Simulation summary

SrAg2ZnSn (space group Imm2) by DFT-r2SCAN -> elastic constant (C44) 19.5 GPa, elastic constant (C55) 24.3 GPa, elastic constant (C66) 12.2 GPa